Task: estimate the rev-vdW-DF2 result for the reaction CCHCHCHCCHCHC* → CHCHCHC* + CCHCHC* on Rh(111) precovered with 6.0 O per nm² (1.01 nm² cell) (remark: this method missed its lab check on clean surfaces' barriers; the layer rearranges into a higher form than its reference, and a lower one may exist).
Answer: activation barrier from the adsorbed reactant 1.16 eV

Task: estimate the RPBE//rev-vdW-DF2 result for the dissociation of adsorbed SiFI$_{2}$ into adsorbed SiFI and adsorbed I on the Si-terminated (021) surface of ZrSi$_{2}$ (c < a < b setting).
Answer: activation barrier from the adsorbed reactant 0.19 eV

Q: What does PBE0-D3(BJ)//ωB97X-D3(BJ) give for the gas-phase protolysis WH(CH3O)Cp2 + CH3OH → W(CH3O)2Cp2 + H2 (remark: the same calculation in ωB97M-V missed its lab check on activation energies)?
A: The activation enthalpy at 298 K (from separated reactants, singlet path) is 201.5 kJ/mol.

Task: estimate the rev-vdW-DF2 result for subsurface interstitial F under the Ni/Si-terminated NiSi(010) surface (axes b < a < c, 1.7 F atoms/nm², most stable site up to 2.15 Å deep) (remark: metastable, as a structure with a displaced host atom lies lower).
Answer: vibrational frequency of F in the fixed host (lowest of three modes) 172 cm⁻¹, vibrational frequency of F in the fixed host (middle of three modes) 245 cm⁻¹ and vibrational frequency of F in the fixed host (highest of three modes) 469 cm⁻¹